Simulation summary

Task: estimate the CHGNet 0.3.0 (machine-learned potential) result for trigonal MoTiCN in No. 156 (uniaxial [1-100] strain of +1%).
Answer: volume per atom 10.3 A^3/atom